Compound & Case & Theory & Remark & Result \\
\hline
polar o-HfO₂ with 12.5% of the cations replaced by Te & zero external stress, one Hf₂₈Te₄O₆₄ SQS supercell, one domain, index 1 for the long axis and 3 for the polar axis, pointing along P relative to fluorite & r²SCAN & not checked against measurements & piezoelectric modulus e31 -1.74 C/m²; piezoelectric modulus e32 -1.04 C/m²; piezoelectric modulus e15 -0.50 C/m²; piezoelectric modulus e24 0.63 C/m² \\
ZrO₂ (polar orthorhombic, No. 29) doped with Y and V on 9.38% and 9.38% of the cation sites respectively & zero external stress, one Zr₂₆Y₃V₃O₆₄ SQS supercell, one domain, index 1 for the long axis and 3 for the polar axis, pointing along P relative to fluorite & r2SCAN+rVV10 & not checked against measurements; the polar phase is strongly distorted & piezoelectric modulus e31 -3.00 C/m²; piezoelectric modulus e32 -2.98 C/m²; piezoelectric modulus e15 -1.20 C/m²; piezoelectric modulus e24 0.76 C/m² \\
ZrO₂ in the polar orthorhombic Pca2_1 structure with La replacing 6.25% and Y replacing 6.25% of the cations, charge-balanced by vacancies on 3.12% of the O sites & zero external stress, one Zr₂₈La₂Y₂O₆₂ SQS supercell, one domain, index 1 for the long axis and 3 for the polar axis, pointing along P relative to fluorite & HSE & not checked against measurements; the polar phase is strongly distorted & piezoelectric modulus e31 0.29 C/m²; piezoelectric modulus e32 -0.83 C/m²; piezoelectric modulus e15 0.03 C/m²; piezoelectric modulus e24 0.83 C/m² \\
ZrO₂ (polar orthorhombic, No. 29) doped with Ga and Ta on 12.5% and 12.5% of the cation sites respectively & zero external stress, one Zr₂₄Ga₄Ta₄O₆₄ SQS supercell, one domain, index 1 for the long axis and 3 for the polar axis, pointing along P relative to fluorite & GGA-PBEsol & not checked against measurements; linear only in small strains & piezoelectric modulus e31 -3.62 C/m²; piezoelectric modulus e32 -2.93 C/m²; piezoelectric modulus e15 -0.50 C/m²; piezoelectric modulus e24 0.95 C/m² \\
AlN (wurtzite), Sc content 33.3% of cation sites & (0001) monodomain film, in-plane biaxial strain +3%, a single quasi-random Al₃₂Sc₁₆N₄₈ configuration & DFT-LDA & not checked against measurements & piezoelectric modulus e31 -0.91 C/m²; piezoelectric modulus e15 -0.09 C/m²; piezoelectric modulus e31,f of a laterally clamped film -7.03 C/m² \\
wz-Al₀.₆₇Sc₀.₃₃N:Zn,Hf with 8.33% Zn and 8.33% Hf as percentages of all cation sites & zero stress, single Al₂₄Sc₁₆Hf₄Zn₄N₄₈ SQS, monodomain state & r2SCAN+rVV10 & not checked against measurements & piezoelectric modulus e31 -0.76 C/m²; piezoelectric modulus e15 -0.21 C/m²; piezoelectric modulus e31,f of a laterally clamped film -3.43 C/m² \\
Ca-substituted polar orthorhombic ZrO₂ with Ca on 9.38% of cation sites and 4.69% of the O sites vacant to compensate it & zero external stress, one Zr₂₉Ca₃O₆₁ SQS supercell, one domain, index 1 for the long axis and 3 for the polar axis, pointing along P relative to fluorite & GGA-PBEsol & not checked against measurements; the polar phase is strongly distorted & piezoelectric modulus e31 -0.29 C/m²; piezoelectric modulus e32 -0.91 C/m²; piezoelectric modulus e15 0.09 C/m²; piezoelectric modulus e24 0.85 C/m² \\
wurtzite-type AlN with Sc substituting 50% of the cations in c-axis-oriented columns & unstrained single-domain Al₂₄Sc₂₄N₄₈ supercell & GGA-PBEsol & - & piezoelectric modulus e31 -1.04 C/m²; piezoelectric modulus e15 -0.11 C/m²; piezoelectric modulus e31,f of a laterally clamped film -7.49 C/m² \\
polar o-ZrO₂ with 6.25% of the cations replaced by Si & (001)-oriented film, ε = -2% (biaxial), one Zr₃₀Si₂O₆₄ special quasirandom structure, monodomain, x1 along the long cell axis, x3 along P referenced to fluorite & GGA-PBEsol & not checked against measurements & piezoelectric modulus e31 -1.44 C/m²; piezoelectric modulus e32 -2.71 C/m²; piezoelectric modulus e15 -0.20 C/m²; piezoelectric modulus e24 1.19 C/m² \\
polar orthorhombic (Pca21) ZrO2 with Ba on 6.25% of the cation sites and compensating vacancies on 3.12% of the O sites & (001) film at -2% biaxial strain, one quasi-random Zr30Ba2O62 cell, single domain, axis 1 the long one and 3 along the polarization as counted from fluorite & r2SCAN+rVV10 & not checked against measurements & piezoelectric modulus e31 -0.90 C/m²; piezoelectric modulus e32 -2.29 C/m²; piezoelectric modulus e15 -0.11 C/m²; piezoelectric modulus e24 0.61 C/m² \\
AlN (wurtzite), Sc content 41.7% of cation sites & zero stress, single Al₂₈Sc₂₀N₄₈ SQS, monodomain state & DFT-LDA & - & piezoelectric modulus e31 -0.90 C/m²; piezoelectric modulus e15 -0.20 C/m²; piezoelectric modulus e31,f of a laterally clamped film -4.72 C/m² \\
polar orthorhombic (Pca21) ZrO2 with Ga on 6.25% of the cation sites and compensating vacancies on 1.56% of the O sites & (001) film at -2% biaxial strain, one quasi-random Zr30Ga2O63 cell, single domain, axis 1 the long one and 3 along the polarization as counted from fluorite & DFT-LDA & not checked against measurements & piezoelectric modulus e31 0.44 C/m²; piezoelectric modulus e32 -1.86 C/m²; piezoelectric modulus e15 0.14 C/m²; piezoelectric modulus e24 1.19 C/m² \\